compound, case, theory, remark, result
"thermal ALD of RhSi on Si-terminated MnP-type RhSi(011) (axes b < a < c) from RhCp(CO)2, then SiH2I2", "doses: 10 Pa for 2 s then 100 Pa for 10 s, with 5 s purges", a mean-field microkinetic model on r2SCAN+rVV10//rev-vdW-DF2 (worse than guessing on published processes), "this model missed its lab check; the model has no sink for the precursor's carbon, so any that stays limits growth; some by-products' volatility is assumed; no growth of RhSi, with solid SiC favoured; that may be false, as this functional puts deposition too far uphill", net areal density of Rh atoms added per cycle at 200 °C 0.00 atoms/nm²; net areal density of Si atoms added per cycle at 200 °C 0.00 atoms/nm²
"InGaZnO₄ (amorphous, low density, 5.53 g/cm³)", "Zn atom (bonded to 4 O at 1.89 to 2.40 Å), defect-free, quenched sample 8", LAK on r2SCAN geometries, such values missed their lab check; a learned potential made the glass, ⁶⁷Zn C_Q 41.9 MHz
*CCHCHCHCCH₂CH₂CHO → *CCHCHCHCCH₂CH₂CO + *H over Rh(111), -, rev-vdW-DF2, not checked against measurements, "reaction energy E_rxn, non-interacting separate adsorbates -0.66 eV"
reaction Co(acac)* + H* → Co* + Hacac* on Co(0001), "Hacac: acetylacetone (enol), acac: acetylacetonate", RPBE//rev-vdW-DF2, this method puts whole depositions too far uphill, "reaction energy E_rxn, non-interacting separate adsorbates 0.69 eV"